A (100) slab of indium gallium nitride (InGa2N3) [Cmc21] (14.9 Å thick) was studied in DFT-PBEsol, where its E_surf equals 1.75 J/m^2.

Within DFT-r2SCAN, a (010) slab of silver palladium oxide (Ag2PdO2) [Immm] (6.8 Å thick) is found to have an E_surf of 0.95 J/m^2.

Within DFT-PBE, the (11-20) surface of Cd2ZnS3 [P3m1] (8.1 Å film) is found to have an E_surf of 0.32 J/m^2.

A (11-20) slab of Sn2Si3C2Ge3 [R3m] (5.6 Å thick) was studied in DFT-PBEsol, where its E_surf equals 0.60 J/m^2.